Simulation summary

formula; space group; system; method; result
Sc2Se2Te; Immm, #71; -; hybrid DFT (HSE06); longest center-to-vertex distance in the Te coordination polyhedron 2.904 Å
tellurite (TeO2); -; -; HSE06+D3; longest center-to-vertex distance in the Te coordination polyhedron 2.123 Å
ZrSnTe10; Amm2, #38; -; r2SCAN+rVV10; longest center-to-vertex distance in the Te coordination polyhedron 3.950 Å
Fe2PdPtTe8; C2/m, #12; -; DFT-PBEsol; longest center-to-vertex distance in the Te coordination polyhedron 2.735 Å
HfZr2STe5; Cm; -1% biaxial strain in the (001) plane; r2SCAN+D3(BJ); "longest center-to-vertex distance in the Te coordination polyhedron 2.927 Å; strain along the (001) plane normal 0.662 %"
SnTeS4; P-1, #2; (100) in-plane biaxial strain of -1%; r2SCAN+D3(BJ); "longest center-to-vertex distance in the Te coordination polyhedron 2.875 Å; strain along the (100) plane normal 0.457 %"
Pb4CdS2Te3; Cm, #8; P = 1 GPa; DFT (r2SCAN); "longest center-to-vertex distance in the Te coordination polyhedron 3.763 Å; dilatation ΔV/V -2.635 %"
Rb2CuAgHfTe4; C222; at 3 GPa; hybrid DFT (HSE06); "longest center-to-vertex distance in the Te coordination polyhedron 2.777 Å; dilatation ΔV/V -10.82 %"
Ag2Te2Se; C2/m, #12; (001) in-plane biaxial strain of -1.5%; DFT (r2SCAN); "longest center-to-vertex distance in the Te coordination polyhedron 2.880 Å; strain along the (001) plane normal 1.718 %"
MoReS2Te2; Imm2, #44; (001) in-plane biaxial strain of -0.8%; DFT (r2SCAN); "longest center-to-vertex distance in the Te coordination polyhedron 2.895 Å; strain along the (001) plane normal 0.838 %"
VNi2Te6; C2/m; at 3 GPa; rVV10; "longest center-to-vertex distance in the Te coordination polyhedron 2.727 Å; dilatation ΔV/V -6.665 %"
Zn4HgSeTe4; P1, #1; -; hybrid DFT (HSE06); longest center-to-vertex distance in the Te coordination polyhedron 2.819 Å
Sn2Cd2Se3Te; C2/m; at 1 GPa; DFT (r2SCAN); "longest center-to-vertex distance in the Te coordination polyhedron 3.083 Å; dilatation ΔV/V -1.728 %"
SnGe5Se5Te; P2/m, #10; P = 1 GPa; DFT (r2SCAN); "longest center-to-vertex distance in the Te coordination polyhedron 2.907 Å; dilatation ΔV/V -1.685 %"
C12H10P2Te2; P1, #1; P = 6 GPa; rVV10; "longest center-to-vertex distance in the Te coordination polyhedron 2.134 Å; dilatation ΔV/V -20.72 %"
SbIn3S4Te2; Cm; -1.6% uniaxial strain along [001]; hybrid DFT (HSE06); longest center-to-vertex distance in the Te coordination polyhedron 3.024 Å
Mg3Cd2HgTe6; Cm, #8; uniaxially strained by -3% along [100]; hybrid DFT (HSE06); "longest center-to-vertex distance in the Te coordination polyhedron 2.841 Å; average lateral strain 1.015 %"
C6H14P4O4Te2; P-1, #2; (001) in-plane biaxial strain of +2.4%; rVV10; "longest center-to-vertex distance in the Te coordination polyhedron 2.050 Å; strain along the (001) plane normal -1.536 %"
HfPt2Se4Te2; Cm, #8; (001) in-plane biaxial strain of +1%; r2SCAN+D3(BJ); "longest center-to-vertex distance in the Te coordination polyhedron 2.918 Å; strain along the (001) plane normal -1.262 %"
Pb4S3Te; C2/m, #12; uniaxially strained by -0.75% along [100]; hybrid DFT (HSE06); "longest center-to-vertex distance in the Te coordination polyhedron 3.188 Å; average lateral strain 0.257 %"
Cd4Zn4Se7Te; Pmm2, #25; -; hybrid DFT (HSE06); longest center-to-vertex distance in the Te coordination polyhedron 2.780 Å
Ag4TeSe2; P1; +1% uniaxial strain along [100]; DFT-PBEsol; "longest center-to-vertex distance in the Te coordination polyhedron 2.938 Å; average lateral strain -0.420 %"
Sn5CdTe6; C2/m, #12; uniaxially strained by +3% along [010]; DFT (r2SCAN); "longest center-to-vertex distance in the Te coordination polyhedron 3.231 Å; average lateral strain -0.917 %"
Ag2GeSiTe4; Fmm2, #42; uniaxially strained by -1% along [001]; hybrid DFT (HSE06); longest center-to-vertex distance in the Te coordination polyhedron 2.919 Å